Calculated properties

trigonal Sc4Hf3Zr2 in P3m1, trigonal was studied in r²SCAN, where its nearest neighbours (Sc–Zr) equals 3.02 Å, its nearest neighbours (Hf–Zr) equals 3.08 Å and its nearest neighbours (Sc–Hf) equals 3.10 Å.